{"formula": "the reaction CH3OH* → CH2OH* + H* on Ir(111) precovered with 13.6 F per nm²", "case": "1.03 nm² cell", "xc": "harmonic transition-state theory on r2SCAN+rVV10//rev-vdW-DF2", "remark": "the same calculation in rev-vdW-DF2 missed its lab check on clean surfaces' barriers", "200 °C forward rate constant, log10(k/s⁻¹)": 7.2, "300 °C forward rate constant, log10(k/s⁻¹)": 8.1, "400 °C forward rate constant, log10(k/s⁻¹)": 8.7, "log10 of the backward rate constant in site⁻¹ s⁻¹ at 300 °C and unit coverages": 7.6}
{"formula": "the reaction Co(iPr-dad)* → Co* + iPr-dad* on Al/Co-terminated CoAl(110)", "case": "iPr-dad: 1,4-diisopropyl-1,4-diazabutadiene", "xc": "harmonic transition-state theory on optB88-vdW//rev-vdW-DF2", "remark": "the same calculation in rev-vdW-DF2 missed its lab check on barriers; the program warned about an electronic state; DFT didn't follow the whole path", "200 °C forward rate constant, log10(k/s⁻¹)": 4.0, "300 °C forward rate constant, log10(k/s⁻¹)": 5.6, "400 °C forward rate constant, log10(k/s⁻¹)": 6.8, "log10 of the backward rate constant in site⁻¹ s⁻¹ at 300 °C and unit coverages": 1.1}
{"formula": "the reaction Co(CO)3(NO)* → Co(CO)3* + NO* on Si-terminated CoSi2(111) precovered with 3.6 CO per nm²", "case": "1.12 nm² cell", "xc": "harmonic transition-state theory on r2SCAN+rVV10//rev-vdW-DF2", "remark": "the same calculation in rev-vdW-DF2 missed its lab check on clean surfaces' barriers; the path may rise further; only an estimate, as no saddle converged; may be too fast, as any rise to the separated fragments isn't counted", "200 °C forward rate constant, log10(k/s⁻¹)": 1.1, "300 °C forward rate constant, log10(k/s⁻¹)": 2.8, "400 °C forward rate constant, log10(k/s⁻¹)": 3.9, "log10 of the reactive sticking coefficient at 300 °C, neglecting site blocking by the layer": -9.9}
{"formula": "the reaction Al(iPr-amd)(CH3)2* → Al(iPr-amd)(CH3)* + CH3* on Al/Ni-terminated NiAl(110)", "case": "iPr-amd: N,N'-diisopropylacetamidinate", "xc": "harmonic transition-state theory on rev-vdW-DF2", "remark": "this method missed its lab check on barriers", "200 °C forward rate constant, log10(k/s⁻¹)": 9.3, "300 °C forward rate constant, log10(k/s⁻¹)": 9.4, "400 °C forward rate constant, log10(k/s⁻¹)": 9.5, "log10 of the backward rate constant in site⁻¹ s⁻¹ at 300 °C and unit coverages": 8.1, "log10 of the probability of reaction per surface impingement from the gas at 300 °C": -2.2}
{"formula": "H-transfer step from adsorbed CH₂CHC(O)CHCHCHC to the Rh(111) surface, CH₂CHC(O)CHCHCHC* → CH₂CHC(O)CHCCHC* + H*", "xc": "harmonic transition-state theory on optB88-vdW//rev-vdW-DF2", "remark": "the same calculation in rev-vdW-DF2 missed its lab check on barriers", "200 °C forward rate constant, log10(k/s⁻¹)": 7.2, "300 °C forward rate constant, log10(k/s⁻¹)": 8.3, "400 °C forward rate constant, log10(k/s⁻¹)": 9.0, "log10 of the backward rate constant in site⁻¹ s⁻¹ at 300 °C and unit coverages": 8.3}
{"formula": "reaction Al(Me-amd)Cl* → AlCl* + Me-amd* on Al-terminated θ-CuAl2(001)", "case": "Me-amd: N,N'-dimethylacetamidinate", "xc": "harmonic transition-state theory on RPBE//rev-vdW-DF2", "remark": "the saddle has no imaginary mode on a rigid slab", "200 °C forward rate constant, log10(k/s⁻¹)": 10.9, "300 °C forward rate constant, log10(k/s⁻¹)": 11.5, "400 °C forward rate constant, log10(k/s⁻¹)": 11.9, "log10 of the backward rate constant in site⁻¹ s⁻¹ at 300 °C and unit coverages": 10.4}
{"formula": "the reaction SiHCH3* → CH3* + SiH* on Co(0001)", "xc": "harmonic transition-state theory on RPBE//rev-vdW-DF2", "200 °C forward rate constant, log10(k/s⁻¹)": -1.9, "300 °C forward rate constant, log10(k/s⁻¹)": 0.6, "400 °C forward rate constant, log10(k/s⁻¹)": 2.3, "log10 of the backward rate constant in site⁻¹ s⁻¹ at 300 °C and unit coverages": 7.9}
{"formula": "bond scission of adsorbed Al(CH₃)ClF that gives AlClF* and CH₃* on the Al-terminated (110) surface of Al₃Ta", "xc": "harmonic transition-state theory on optB88-vdW//rev-vdW-DF2", "remark": "the same calculation in rev-vdW-DF2 missed its lab check on barriers", "200 °C forward rate constant, log10(k/s⁻¹)": 2.6, "300 °C forward rate constant, log10(k/s⁻¹)": 4.3, "400 °C forward rate constant, log10(k/s⁻¹)": 5.4, "log10 of the backward rate constant in site⁻¹ s⁻¹ at 300 °C and unit coverages": 10.0, "log10 of the probability of reaction per surface impingement from the gas at 300 °C": 0.0}
{"formula": "Cl-transfer step from adsorbed SiH₂Cl to the Cu(111) surface, SiH₂Cl* → SiH₂* + Cl*", "xc": "harmonic transition-state theory on rev-vdW-DF2", "remark": "this method missed its lab check on barriers", "200 °C forward rate constant, log10(k/s⁻¹)": 9.4, "300 °C forward rate constant, log10(k/s⁻¹)": 9.9, "400 °C forward rate constant, log10(k/s⁻¹)": 10.3, "log10 of the backward rate constant in site⁻¹ s⁻¹ at 300 °C and unit coverages": 10.3}
{"formula": "H-transfer step from adsorbed SiHCl₃ to the Ni(111) surface, SiHCl₃* → SiCl₃* + H*", "xc": "harmonic transition-state theory on rev-vdW-DF2", "remark": "this method missed its lab check on barriers; the path may rise further; it probably has a faster way to split; only an estimate, as no saddle converged; further bonds break past the saddle", "200 °C forward rate constant, log10(k/s⁻¹)": 9.7, "300 °C forward rate constant, log10(k/s⁻¹)": 10.1, "400 °C forward rate constant, log10(k/s⁻¹)": 10.4, "log10 of the backward rate constant in site⁻¹ s⁻¹ at 300 °C and unit coverages": -3.2, "log10 of the probability of reaction per surface impingement from the gas at 300 °C": -2.4}
{"formula": "the reaction CCCCC* → CCC* + C2* on Mo(321)", "xc": "harmonic transition-state theory on rev-vdW-DF2", "remark": "this method missed its lab check on barriers", "200 °C forward rate constant, log10(k/s⁻¹)": 7.5, "300 °C forward rate constant, log10(k/s⁻¹)": 8.5, "400 °C forward rate constant, log10(k/s⁻¹)": 9.2, "log10 of the backward rate constant in site⁻¹ s⁻¹ at 300 °C and unit coverages": 3.1}
{"formula": "dissociation step Mo(HCl)NCl₂(ad) → MoNCl₂(ad) + HCl(ad) on β-Mo₂N(001) with mixed Mo/N termination", "xc": "harmonic transition-state theory on rev-vdW-DF2", "remark": "this method missed its lab check on barriers; a bond is so stretched that an adsorbate may be little more than its pieces", "200 °C forward rate constant, log10(k/s⁻¹)": 11.6, "300 °C forward rate constant, log10(k/s⁻¹)": 11.8, "400 °C forward rate constant, log10(k/s⁻¹)": 11.9}
{"formula": "conversion of surface-bound Sc(C5H5)2Cl and Al(C₂H₅)₂ into surface-bound Sc(C5H5)2 and Al(C₂H₅)₂Cl on the Al₃Sc(111) slab with mixed Al/Sc termination", "xc": "harmonic transition-state theory on r2SCAN+rVV10//rev-vdW-DF2", "remark": "the same calculation in rev-vdW-DF2 missed its lab check on barriers; the path may rise further; only an estimate, as no saddle converged", "common logarithm of the rate constant of the forward reaction in s⁻¹ per site, at 200 °C and unit coverages": 5.8, "common logarithm of the rate constant of the forward reaction in s⁻¹ per site, at 300 °C and unit coverages": 6.7, "common logarithm of the rate constant of the forward reaction in s⁻¹ per site, at 400 °C and unit coverages": 7.4, "log10 of the backward rate constant in site⁻¹ s⁻¹ at 300 °C and unit coverages": 7.6}
{"formula": "CH₃CH* → CH₃C* + H* on Si-terminated HfSi(210) (b < c < a)", "xc": "harmonic transition-state theory on r2SCAN+rVV10//rev-vdW-DF2", "remark": "the same calculation in rev-vdW-DF2 missed its lab check on barriers", "200 °C forward rate constant, log10(k/s⁻¹)": 2.2, "300 °C forward rate constant, log10(k/s⁻¹)": 4.1, "400 °C forward rate constant, log10(k/s⁻¹)": 5.5, "log10 of the backward rate constant in site⁻¹ s⁻¹ at 300 °C and unit coverages": 6.8}
{"formula": "reaction Ru(cod)(CO)* → Ru(cod)* + CO* on Ru(0001)", "case": "cod: 1,5-cyclooctadiene", "xc": "harmonic transition-state theory on optB88-vdW//rev-vdW-DF2", "remark": "the same calculation in rev-vdW-DF2 missed its lab check on barriers; an earlier saddle may be higher", "200 °C forward rate constant, log10(k/s⁻¹)": 10.2, "300 °C forward rate constant, log10(k/s⁻¹)": 10.6, "400 °C forward rate constant, log10(k/s⁻¹)": 10.9, "log10 of the backward rate constant in site⁻¹ s⁻¹ at 300 °C and unit coverages": 10.5}
{"formula": "reaction SiH₂I(a) → SiHI(a) + H(a) on δ-Ni₂Si(100), Ni termination, b < a < c axis convention", "xc": "harmonic transition-state theory on RPBE//rev-vdW-DF2", "remark": "a pose with a barely broken bond is lower", "200 °C forward rate constant, log10(k/s⁻¹)": 8.5, "300 °C forward rate constant, log10(k/s⁻¹)": 9.4, "400 °C forward rate constant, log10(k/s⁻¹)": 10.0}